isolated slab of 6 cation layers cleaved from bulk rutile GeO₂ (P42/mnm) along the (101) plane, +2% equibiaxial strain, adsorbate-free by r2SCAN+rVV10 (remark: not checked against measurements) => layer-resolved ECoN averaged over both slab faces, cation layer 1 from the surface 4.7, layer-resolved ECoN averaged over both slab faces, cation layer 2 from the surface 5.9, layer-resolved ECoN averaged over both slab faces, cation layer 3 from the surface 5.9
indium gallium zinc oxide [R3m, No. 160], Liᵢ defect by r2SCAN with HSE06 band edges (remark: a lower state may be missing) => highest stable defect charge state 1 e, lowest stable charge state 0.00 e
HfO₂/SiO₂/Si(001) stack with La doping in the dielectric, O atom (bonded to 2 Si at 1.61 to 1.62 Å with an angle of 130°; 1.3 Å into the amorphous SiO2 from the SiO2/HfO2 interface nearest the channel's upper face) in a stack by r2SCAN ΔSCF on HSE06 geometries (remark: atoms' shifts narrowly missed their lab check; one small model of the interface) => O 1s photoelectron peak shift in binding energy, zeroed at the mean line within the amorphous SiO₂ film on the channel's upper side 0.22 eV
gas-phase reaction MoO2Br2 + C6H5OH → MoO(OC6H5)(OH)Br2, second reactant: a molecular model of a phenolic hydroxyl; surface modeled: an oxidised carbon mask, or a resist by ωB97X-D3(BJ) => entropy of the singlet transition state relative to the separated reactants at 298 K and 1 bar -177.5 J/(mol K), ZPE(TS) − ΣZPE(isolated reactants) for the singlet path -8.8 kJ/mol
Σ5 (001) twist grain boundary in fluorite CoSi2 by r2SCAN meta-GGA (remark: not checked against measurements; may include another fault beside the boundary; a lower structure may exist) => excess energy of the grain boundary per unit area 1.318 J m⁻², excess volume normalized by grain boundary area 0.16 angstrom
CaF2-type nickel disilicide, P_Si defect by DFT (PBEsol) (remark: not checked against measurements) => trace of the relaxation volume tensor 1.1 Å³, dE_f/dε for biaxial strain in the (001) plane, tension positive -6 meV/%, strain derivative of the defect formation energy under uniaxial tension along [100] -2 meV/%
gaseous MoO2ClBr, name: bromochlorodioxomolybdenum by binary-encounter-Bethe (BEB) theory on Hartree-Fock orbitals with an ωB97M-V threshold (remark: not checked against measurements; Hartree-Fock's electronic state may differ from DFT's) => total EI cross section (12 eV) 0.126 Å², total EI cross section (15 eV) 1.08 Å², total EI cross section (20 eV) 3.76 Å², total EI cross section (30 eV) 7.75 Å², total EI cross section (50 eV) 11.2 Å², total EI cross section (70 eV) 12.1 Å²
4H-SiC (P63mc) doped with tellurium to 3.0×10²¹ cm⁻³ (6.25% of the silicon sites), periodic neutral impurity centers of C1h symmetry, pseudo-cubic site with a first shell of 4 C, pristine r2SCAN lattice vectors, non-SOC calculation by r2SCAN meta-GGA (remark: not checked against measurements; its carriers are neither clearly free nor bound) => computed in-gap impurity band centroid above the valence band edge 2.08 eV, computed offset from the valence band maximum to the bottom of the in-gap dopant band 1.14 eV, computed energy above the VBM of the top of the impurity band in the bandgap 2.61 eV, filling factor of the impurity band within the energy gap 93 %, dopant (Te) contribution to the in-gap defect band 35 %, contribution of the atoms neighboring Te to the in-gap impurity band 35 %
alpha-quartz silica, H_O defect by DD-RSH-CAM (remark: this method missed its lab check) => highest stable defect charge state 1 e, lowest stable charge state -1 e
a regular Si-O bond near the interface of HfO2/SiO2 on Si0.75Ge0.25(001) strained to Si, 0.5 Å into the amorphous SiO2 from interface 1, the upper (001) face of Si0.75Ge0.25 against SiO2, total charge 0, reaction: Si-O + H2O → Si-OH + H-O by HSE06 + transition-state theory with a kT/h prefactor (remark: one path at one site in one model; may include a change elsewhere in the stack; the end differs between HSE06 and r2SCAN; not checked against measurements) => decadic logarithm of the ZPVE-corrected rate constant of the reverse reaction in s⁻¹ at 125 °C 1.9, decadic logarithm of the ZPVE-corrected rate constant of the reverse reaction in s⁻¹ at 400 °C 6.6
amorphous Si3N4 with 4.3 NH2 and 4.3 NH per nm², reaction Ru(tmm)(CO)3 → Ru(tmm)(CO)2* + CO (Ru(tmm)(CO)3 = tricarbonyl(trimethylenemethane)ruthenium) at a full inhibitor layer of butanal (bound by butanal → C4H8O*; 0.9 per nm²), 1.16 nm² cell, gas at 10 Pa by transition-state theory on ωB97M-V//r2SCAN+rVV10 (remark: not checked against measurements; an unconfirmed saddle; its edge-sharing tetrahedra may be unusually reactive; one patch of a glass that a learned potential made; the slab has a lower form; with estimated vibrations) => Arrhenius parameter Ea for the rate constant from the adsorbed state at 250 °C 1.66 eV, log10(k/s⁻¹) from the adsorbed state at 250 °C -2.5, log10 of the reverse rate constant in s⁻¹ at 250 °C 1.4, log10 of the probability of reaction per gas-surface collision at 250 °C -13.1
amorphous multicomponent oxide with In, Ga and Zn cations in a mole ratio of 4:1:1, O atom (bonded to 4 In at 2.17 to 2.33 Å), defect-free, melt-quenched sample 1 by LAK on r2SCAN geometries (remark: such values missed their lab check; a learned potential made the glass) => electric quadrupole coupling constant C_Q of the O-17 nucleus 2.33 MHz
silicon, Tiᵢ defect, charge +2, spin 1, about C3v symmetry, nucleus: Si with 4 Si at 2.36 to 2.47 Å and 1 Ti at 2.74 Å, 2.74 Å from the atom with the most spin, mean of 3 alike by DD-PBE0 on HSE06 geometries (remark: the isotropic part lacks core polarization) => Si-29 contact hyperfine constant 4.10 MHz, A_dip(²⁹Si) (A∥ = A_iso + 2A_dip) -1.62 MHz
amorphous multicomponent oxide with In, Ga and Zn cations in a mole ratio of 2:2:1, In atom (bonded to 5 O at 2.07 to 2.28 Å), defect-free, melt-quenched sample 2 by r2SCAN meta-GGA (remark: such values missed their lab check, which had only other elements; a learned potential made the glass; the sign means little, as η is near 1) => ¹¹⁵In C_Q -239 MHz, asymmetry parameter η of the electric field gradient tensor 0.99
H/Si(001)-(2×1), H-covered everywhere but the reaction site, reaction BH2* + H* → BH* + H2(g) (elimination from an adsorbed fragment; the group's H leaves with the other site's H) at the two atoms of one dimer (Ge-BH2 and Ge-H), 2.36 nm² supercell by transition-state theory on ωB97M-V//r2SCAN+rVV10 with a CCSD(T) cluster correction (remark: not checked against measurements; other bonds change too; the surface rearranged as it relaxed) => log k (base 10, s⁻¹) relative to the beginning of the reaction pathway, T = 400 °C 3.5, log k (base 10, s⁻¹) relative to the beginning of the reaction pathway, T = 600 °C 6.2, log k (base 10, s⁻¹) relative to the beginning of the reaction pathway, T = 800 °C 7.8, log k (base 10, s⁻¹) relative to the beginning of the reaction pathway, T = 1000 °C 8.9
SiO₂-on-Si(001) system compressed by 1.5% along both in-plane axes, Si atom (bonded to 1 O at 1.65 Å and 3 Si at 2.35 to 2.54 Å; 1.4 Å from the defect's centre; 0.9 Å into the Si from the interface) at an O vacancy (charge 0; 0.4 Å into the Si from the interface) in a stack by HSE06 hybrid DFT (remark: one small model of the interface) => IAO partial charge on Si in the ground state 0.57 e
bare NiAl(110), C atom (bonded to H and C, and to Al and 2 Ni of the surface; one of 2 alike) of intact adsorbed C2H2, coverage 1.08 per nm² by r2SCAN ΔSCF on r2SCAN+rVV10 geometries (remark: its lab check passed, but had no case like this) => binding energy of the C 1s photoemission line (zero at the Fermi level, calibrated using one measured line) 283.49 eV
the gas-phase reaction Al(C2H5)2(CH3O) → AlH(C2H5)(CH3O) + C2H4 by PBE0-D3(BJ) (remark: the same calculation in ωB97M-V missed its lab check on main-group barriers) => enthalpy of activation at 298 K for a single step 142.7 kJ/mol, ΔS‡(298 K, 1 bar), single step -16 J/(mol K)
monoclinic ZrO2 [P21/c], Pd on Zr's site, in its lowest form at each charge by DD-r2SCAN (remark: the supercell may bias an open shell's anisotropy; not checked against measurements) => gradient of formation energy against tensile biaxial strain, (001) plane, charge -1, p-type limit (EF at VBM) -36 meV/%, ∂E_form/∂ε for [100] uniaxial loading with free lateral relaxation, tensile strain positive, charge -1, Fermi energy at the VBM -71 meV/%
product complex for the gas-phase ligand-exchange reaction AlH(CH₃)₂ + AlI₃ → AlH(CH₃)I + Al(CH₃)I₂, calculated as a singlet by ωB97X-D3(BJ) => entropy relative to the separated reactants at 298 K and 1 bar -170.1 J/(mol K), additional inter-reactant Al–Al bond distance 2.84 angstrom, Mayer bond order (MBO) of the additional Al···Al interaction between the reactants 0.20, r_Al–I (extra reactant–reactant bond) 2.62 angstrom, bond order (Mayer) of the additional Al···I bonding interaction between the reactants 0.68, r_H–Al (extra reactant–reactant bond) 1.70 angstrom
oxygen interstitial close to the amorphous SiO₂/amorphous InGaZnO₄ interface, depth of 1.1 Å in amorphous InGaZnO₄ from interface 2, 3 In neighbor(s) in charge state +2, 1 Ga and 2 Zn neighbor(s) in charge state -2 by r2SCAN meta-GGA (remark: one site in one model; shallow levels aren't counted; the defect moves or rebonds away from this site) => equilibrium charge state for EF = E_VBM of a-InGaZnO₄ 1 e, charge state of lowest formation energy at the conduction band minimum of amorphous InGaZnO₄ -2 e
gas-phase reaction In(NMe2)3 → In(NMe2)2 + NMe2 by PBE0-D3(BJ) (remark: not checked against measurements) => BDE_298 206.3 kJ/mol, reaction entropy at a temperature of 298 K and a pressure of 1 bar 190 J/(mol K)
the aqueous oxidation of the Si-Si bond of SiH2(SiH3)-SiH3 (a cluster model of silicon) by HO2⁻, 3 further explicit waters, etchant at 1 mol/L, multistep oxidation by DLPNO-CCSD(T)/CBS//B3LYP-D4 plus ωB97M-V/SMD solvation (remark: this method missed its lab check) => overall free-energy barrier ΔG‡ (25 °C, largest climb from the reactants or any earlier minimum) 41.6 kJ/mol, log10(k_Eyring/s⁻¹) per bond at 25 °C with 1 mol/L etchant 5.5
conversion of adsorbed Ti(NH₃)Cl₂ to adsorbed Ti(HCl)(NH₂)Cl on the N/Ti-terminated TiN(100) surface by harmonic transition-state theory on optB88-vdW//rev-vdW-DF2 (remark: the same calculation in rev-vdW-DF2 missed its lab check on barriers) => log10 of the forward rate constant in s⁻¹ at 200 °C -2.9, log10 of the forward rate constant in s⁻¹ at 300 °C 0.0, log10 of the forward rate constant in s⁻¹ at 400 °C 2.0, log10 kr (s⁻¹) for the reverse reaction at 300 °C 12.0
amorphous Al2O3 with 7.2 OH per nm², surface O atom (bonded to 3 Al; accepting an H bond from O; 2.9 Å below the adsorbate-free surface's top heavy atom) beside reacted CF3COOH (split into C2F3O2 (on Al) and H (on O)), coverage 0.90 per nm² by r2SCAN ΔSCF on r2SCAN+rVV10 geometries (remark: its lab check passed, but had no case like this; one small patch, and a learned potential made the glass; the surface is metastable, as it has a lower form; other products may be lower) => binding energy Eb of the oxygen 1s level with respect to the vacuum level of the surface without adsorbates (calibrated to one measured line) 536.27 eV, O 1s relative binding energy (substrate line set to zero) 0.24 eV, initial-state term of ΔEB(O 1s) relative to the substrate line 0.15 eV, final-state term of ΔEB(O 1s) relative to the substrate peak 0.09 eV
sp²-hybridized amorphous BN, reaction B-N + H2 → B-H + H-N of one molecule with one B-N bond, representative scissile bond of 1.45 Å, attacked B center 3-fold coordinated by N, departing N 3-fold by B, angled 116° and 130° from that bond by r2SCAN+rVV10 (remark: the glass is a bond-switching model) => ZPE(pre-reaction complex) − ZPE(free molecule) − ZPE(empty glass) 0.18 eV
Mg-Hf co-doped h-BN-like AlN (16.7% Mg, 16.7% Hf of cation sites), constrained to be planar, zero external stress, random alloy modelled by one Al₃₂Mg₈Hf₈N₄₈ SQS by r2SCAN+rVV10 => unit-cell volume per cation site 21.56 Å³, c/a ratio 1.254
transition state of the gas-phase reaction Mo(MeCp)(CO)2(NO) + SiH(NH2)3 → MoH(CO)2(NO) + Si(NH2)3(cyclo[C(CH3)CHCHCHCH]), singlet path; second reactant: a molecular model of a hydride on nitride; surface modeled: silicon nitride by ωB97X-D3(BJ) (remark: another of the model's groups binds in the highest saddle, which may lie too low) => breaking Mo–C bond length 2.47 angstrom, Mayer bond order of the breaking Mo–C bond 0.54, breaking Si–H bond length 1.62 angstrom, Mayer bond order of the breaking Si–H bond 0.59, bond-forming Mo···H distance 1.92 angstrom, MBO of the forming Mo–H bond 0.36
AlHF₂(a) → AlF₂(a) + H(a) on the Ir(111) facet by harmonic transition-state theory on optB88-vdW//rev-vdW-DF2 (remark: the same calculation in rev-vdW-DF2 missed its lab check on barriers; no saddle was found on the path) => log10 of the reverse rate constant in s⁻¹ at 300 °C, per site at unit coverages 12.6, base-10 logarithm of the reactive sticking coefficient at 300 °C 0.0
reaction NbBr₅* + SiH₃* → NbBr₄* + SiH₃Br* on the Si-terminated NbSi₂(10-12) surface by RPBE//rev-vdW-DF2 (remark: this method puts whole depositions too far uphill) => reaction energy with each species adsorbed separately -0.36 eV
bimolecular gas-phase abstraction step SiH₃ + HfCl₄ → SiH₃Cl + HfCl₃ by CCSD(T)//ωB97X-D3(BJ) (remark: the same calculation in ωB97M-V missed its lab check on activation energies; the saddle lies below the separated products; strong spin-orbit coupling is left out; its basis overbinds saddles with such heavy atoms, so the barrier is probably too low) => enthalpy barrier at 298 K with respect to the free reactants on the doublet potential energy surface 35.7 kJ/mol
the bcc Mo(110) / 4 atomic planes of bcc Ta(110) / fcc Cu(111) junction, listed from the bottom up, matched at 7:7:9 surface cells, strained by up to 3.9%, each crystal's close-packed rows turned from the last one's by 0° then 6° by RPBE (remark: the same calculation in r2SCAN missed its lab check; an idealized interface) => work of adhesion (between the lower Mo and the Ta) 5.21 J/m², work of adhesion between the Ta and the upper Cu 2.91 J m⁻²